Task: estimate the r2SCAN result for monoclinic Am1 K5 O5 (C2/m, monoclinic).
Answer: formation energy -1.85 eV/atom

Task: estimate the r2SCAN+rVV10 result for monoclinic Cu1 In2 Te4 (C2/m, monoclinic).
Answer: volume 29.6 Å³/atom

Q: What does r2SCAN give for rhombohedral Br1 Eu4 H1 N2 (R-3m, rhombohedral)?
A: The resistivity times mean free path along worst axis is 196 ×10⁻¹⁶ Ω m² and the spin polarisation of current is 100 %.

Task: estimate the r2SCAN+rVV10 result for orthorhombic Be1 Cl4 Sn1 (Pmn21, orthorhombic).
Answer: formation energy -1.42 eV/atom

Q: What does r2SCAN+U give for Ni2ScGeO6 (P1)?
A: The electrons per atom (filled shells, Ge 4p) is 0.9, the band centre from the valence band top (filled shells, Ge 4p) is -5.07 eV, the electrons per atom (filled shells, O 2p) is 5.0 and the band centre from the valence band top (filled shells, O 2p) is -3.16 eV.

Q: What does r2SCAN give for La4Ir2Zn (Cm)?
A: The electrons per atom (filled shells, Zn 3d) is 9.9 and the band centre from the Fermi level (filled shells, Zn 3d) is -7.41 eV.

Task: estimate the r2SCAN result for tetragonal Ni5 Pd1 Sb1 Te2 (I4mm, tetragonal).
Answer: nearest neighbours (Ni–Te) 2.48 Å, nearest neighbours (Ni–Ni) 2.57 Å, nearest neighbours (Ni–Sb) 2.57 Å and nearest neighbours (Pd–Te) 2.68 Å

Q: What does r2SCAN+rVV10 give for hexagonal Bi3 Gd5 (P63/mcm, hexagonal)?
A: The mean Bader basin volume (Gd) is 23.6 Å³ and the mean Bader basin volume (Bi) is 39.9 Å³.

Q: What does r2SCAN give for monoclinic Cu1 O6 Se1 Zn2 (C2/c, monoclinic)?
A: The formation energy is -1.03 eV/atom.

Task: estimate the r2SCAN result for orthorhombic Ge1 Pd2 Y1 (Pnma, orthorhombic).
Answer: electrons per atom (filled shells, Y 4d) 1.9, band centre from the Fermi level (filled shells, Y 4d) -2.78 eV, electrons per atom (filled shells, Pd 4d) 9.3, band centre from the Fermi level (filled shells, Pd 4d) -3.52 eV, electrons per atom (filled shells, Ge 4s) 1.3 and band centre from the Fermi level (filled shells, Ge 4s) -9.46 eV

Q: What does r2SCAN give for tetragonal Er2 In1 Ru1 (P4/mmm, tetragonal)?
A: The formation energy is -0.61 eV/atom.

Task: estimate the r2SCAN+rVV10 shifted to the HSE06 gap result for monoclinic C14H19NO2 (P21, monoclinic).
Answer: onset of direct absorption at 1 per μm 4.54 eV, computed onset above band gap 0.04 eV, onset of direct absorption at 10 per μm 4.81 eV, direct absorption at 589 nm 0.00 per μm and efficiency of an ideal solar cell 0.5 μm thick by direct absorption 0.0 %